Calculated properties

Q: What does r2SCAN+rVV10//rev-vdW-DF2 give for the reaction Al(CH3)3F* → Al(CH3)3* + F* on Al-terminated D023-ZrAl3(110) (remark: the same calculation in rev-vdW-DF2 missed its lab check)?
A: The activation energy (E_a) relative to the adsorbed reactant state is 1.10 eV.

Task: estimate the rev-vdW-DF2 result for the reaction Ir(EtCp)(cod)* → Ir(cod)* + (EtCp)* on Ir(100) (cod: 1,5-cyclooctadiene) (remark: this method missed its lab check; DFT didn't follow the whole path).
Answer: activation energy (E_a) relative to the adsorbed reactant state 0.15 eV and apparent activation barrier, referenced to the gas-phase reactant -1.66 eV

Q: What does optB88-vdW//rev-vdW-DF2 give for the reaction Ru(C2H5)Cp(CO)2* → RuCp(CO)2* + C2H5* on Ru(0001) precovered with 7.5 CO per nm² (lateral cell area: 1.59 nm²) (remark: the same calculation in rev-vdW-DF2 missed its lab check on clean surfaces' barriers)?
A: The activation energy (E_a) relative to the adsorbed reactant state is 0.58 eV, the apparent activation barrier, referenced to the gas-phase reactant is -1.71 eV and the ΔΔE_TS (covered − clean, each vs. gas phase) is 0.44 eV.

Q: What does optB88-vdW//rev-vdW-DF2 give for the reaction SiH3N(CH3)2* → N(CH3)2* + SiH3* on Si-terminated CoSi2(111) precovered with 1.8 PF3 per nm² (lateral cell area: 1.12 nm²) (remark: the same calculation in rev-vdW-DF2 missed its lab check on clean surfaces' barriers; a lower path may have been missed)?
A: The activation energy (E_a) relative to the adsorbed reactant state is 0.45 eV.

Q: What does rev-vdW-DF2 give for the reaction Ni(cyclo[CCHCHCHCH])* → Ni* + cyclo[CCHCHCHCH]* on Al-terminated Ni2Al3(10-11) (remark: this method missed its lab check; the saddle is mainly another motion than the bond's breaking)?
A: The activation energy (E_a) relative to the adsorbed reactant state is 1.46 eV.

Task: estimate the r2SCAN+rVV10//rev-vdW-DF2 result for the decomposition of surface-bound CH3N(CH3)NH to surface-bound CH3N(CH2)NH and hydrogen adatom on Pt(111) (remark: the same calculation in rev-vdW-DF2 missed its lab check; the barrier may be too low, as DFT didn't follow the whole path).
Answer: activation energy (E_a) relative to the adsorbed reactant state 1.15 eV

Q: What does RPBE//rev-vdW-DF2 give for *SiBr2I2 → *SiBr2I + *I on Mo5Si3(110) (Si-terminated) (remark: a much lower path may exist; DFT didn't follow the whole path)?
A: The activation energy (E_a) relative to the adsorbed reactant state is 1.09 eV and the apparent activation barrier, referenced to the gas-phase reactant is 0.47 eV.

Q: What does RPBE//rev-vdW-DF2 give for the reaction TiCpCl3* → TiCl3* + (Cp)* on Si-terminated C54-TiSi2(111) precovered with 3.3 (Cp) per nm² (lateral cell area: 1.82 nm²) (remark: only an estimate, as no saddle converged; the reactant is unbound in this method, so this means little)?
A: The activation energy (E_a) relative to the adsorbed reactant state is 2.82 eV.

Q: What does r2SCAN+rVV10//rev-vdW-DF2 give for the surface reaction CH3C(CH2)NC(CH2)NCH(CH2)CH2_ads → CH2CH(CH2)NC(CH2)NC(CH2)CH2_ads + H_ads on NiSi(010) terminated by both Ni and Si atoms (axis convention b < a < c) (remark: the same calculation in rev-vdW-DF2 missed its lab check)?
A: The activation energy (E_a) relative to the adsorbed reactant state is 0.68 eV.

Q: What does optB88-vdW//rev-vdW-DF2 give for the reaction Ru(Me-amd)2(CO)2* → Ru(Me-amd)(CO)2* + Me-amd* on Al/Ru-terminated RuAl(110) (Me-amd: N,N'-dimethylacetamidinate) (remark: the same calculation in rev-vdW-DF2 missed its lab check)?
A: The activation energy (E_a) relative to the adsorbed reactant state is 0.47 eV and the apparent activation barrier, referenced to the gas-phase reactant is -3.68 eV.

Q: What does rev-vdW-DF2 give for the reaction SiH3CH3* → CH3* + SiH3* on Si-terminated tetragonal MoSi2(112) precovered with 4.0 N(CH3)2 per nm² (lateral cell area: 1.24 nm²) (remark: this method missed its lab check on clean surfaces' barriers; the barrier may be too low, as DFT didn't follow the whole path)?
A: The activation energy (E_a) relative to the adsorbed reactant state is 1.91 eV and the apparent activation barrier, referenced to the gas-phase reactant is 1.62 eV.

Task: estimate the r2SCAN+rVV10//rev-vdW-DF2 result for the reaction Ta(CH3)2(NH)Cl* → Ta(CH3)(NH)Cl* + CH3* on N-terminated ε-TaN(10-11) (remark: the same calculation in rev-vdW-DF2 missed its lab check).
Answer: activation energy (E_a) relative to the adsorbed reactant state 0.71 eV

Task: estimate the RPBE//rev-vdW-DF2 result for the reaction Rh(C2H4)2(acac)* → Rh(C2H4)2* + acac* on Rh(111) precovered with 6.4 CH3 per nm² (1.57 nm² cell, acac: acetylacetonate) (remark: the barrier may be too high, as the path starts above the reactants' lowest state; the saddle is mainly another motion than the bond's breaking; the reactant is unbound in this method, so this means little).
Answer: activation energy (E_a) relative to the adsorbed reactant state 3.82 eV

Task: estimate the rev-vdW-DF2 result for *HCOOH → *CHOH + *O on Mo(321) predosed with chlorine to 7.2 atoms nm⁻² (lateral cell area: 1.11 nm²) (remark: this method missed its lab check on clean surfaces' barriers; the layer rearranges into a higher form than its reference, and a lower one may exist).
Answer: activation energy (E_a) relative to the adsorbed reactant state 0.32 eV, reverse barrier height, E_b,rev, from products at infinite separation on the surface 1.30 eV and ΔΔE_TS (covered − clean, each vs. gas phase) 0.64 eV

Q: What does rev-vdW-DF2 give for *HCHO → *CH2 + *O on NiAl(100) (Al-terminated) (remark: this method missed its lab check)?
A: The activation energy (E_a) relative to the adsorbed reactant state is 0.71 eV and the apparent activation barrier, referenced to the gas-phase reactant is -2.01 eV.

Task: estimate the optB88-vdW//rev-vdW-DF2 result for Cu(hfac)(cod)* → Cu(cyclo[CH2CH2CHCHCH2CHCHCH])(hfac)* + H* on Al-terminated θ-CuAl2(001) at 3.8 CH3 per nm² precoverage (1.83 nm² cell, cod: 1,5-cyclooctadiene, hfac: hexafluoroacetylacetonate) (remark: the same calculation in rev-vdW-DF2 missed its lab check on clean surfaces' barriers; the surface itself rearranges; a bond is so stretched that an adsorbate may be little more than its pieces; an adsorbed state may be short-lived; it may split as it lands; the search may have missed a lower arrangement of the layer).
Answer: activation energy (E_a) relative to the adsorbed reactant state 1.76 eV

Task: estimate the rev-vdW-DF2 result for Si3H8* scission to SiH3SiHSiH3* + H* on Si-terminated PtSi (011) (axis convention b < a < c) precovered by 15.8 Si nm⁻² (lateral cell area: 1.58 nm²) (remark: this method missed its lab check on clean surfaces' barriers; the surface itself rearranges; the search may have missed a lower arrangement of the layer).
Answer: activation energy (E_a) relative to the adsorbed reactant state 0.58 eV, apparent activation barrier, referenced to the gas-phase reactant 0.02 eV and ΔΔE_TS (covered − clean, each vs. gas phase) 0.35 eV

Q: What does rev-vdW-DF2 give for SiH2I2* → SiHI2* + H* on I-precovered, Si-terminated tetragonal WSi2(112) (5.6 I/nm²) (lateral cell area: 1.24 nm²) (remark: this method missed its lab check on clean surfaces' barriers; the surface itself rearranges; the layer has a lower arrangement that the search missed; the barrier may be too high, as the path starts above the reactants' lowest state; the layer rearranges into a higher form than its reference, and a lower one may exist; may include a further rebuilding of the surface; a lower path, on which other bonds change too, may exist)?
A: The activation energy (E_a) relative to the adsorbed reactant state is 2.32 eV.

Q: What does rev-vdW-DF2 give for the reaction Ni(acac)* → Ni(CH3C(O)CHC(CH2)O)* + H* on Si-terminated NiSi2(111) (acac: acetylacetonate) (remark: this method missed its lab check; the barrier may be too low, as DFT didn't follow the whole path)?
A: The activation energy (E_a) relative to the adsorbed reactant state is 0.73 eV.

Q: What does r2SCAN+rVV10//rev-vdW-DF2 give for the reaction Si(CH3)3(N(C(CH3)(NCH(CH3)2))(CH(CH3)2))* → Si(CH3)2(N(C(CH3)(NCH(CH3)2))(CH(CH3)2))* + CH3* on Co(0001) (remark: the same calculation in rev-vdW-DF2 missed its lab check; its magnetic state may differ from rev-vdW-DF2's)?
A: The activation energy (E_a) relative to the adsorbed reactant state is 1.17 eV and the apparent activation barrier, referenced to the gas-phase reactant is 0.00 eV.

Task: estimate the RPBE//rev-vdW-DF2 result for the reaction H2* → 2 H* on Al/Co-terminated CoAl(110) precovered with 3.3 N(CH3)2 per nm² (0.91 nm² cell) (remark: the saddle is mainly another motion than the bond's breaking).
Answer: activation energy (E_a) relative to the adsorbed reactant state 0.22 eV, reverse barrier height, E_b,rev, from products at infinite separation on the surface 1.43 eV and apparent activation barrier, referenced to the gas-phase reactant 0.23 eV

Q: What does RPBE//rev-vdW-DF2 give for the reaction Ni(CH2CHCH2)2* → Ni(CH2CHCH2)* + CH2CHCH2* on Ni-terminated δ-Ni2Si(100) (axes b < a < c) precovered with 2.9 N(CH3)2 per nm² (lateral cell area: 1.05 nm²) (remark: the layer rearranges into a higher form than its reference, and a lower one may exist; an adsorbed state may be short-lived; DFT didn't follow the whole path; the reactant is unbound in this method, so this means little)?
A: The activation energy (E_a) relative to the adsorbed reactant state is 0.19 eV.

Task: estimate the r2SCAN+rVV10//rev-vdW-DF2 result for AlMe2Cp(a) → AlMeCp(a) + CH3(a) over Al/Rh-terminated RhAl (110) (remark: the same calculation in rev-vdW-DF2 missed its lab check; an adsorbate's ring lies on the surface, and has nearly left its metal).
Answer: activation energy (E_a) relative to the adsorbed reactant state 0.13 eV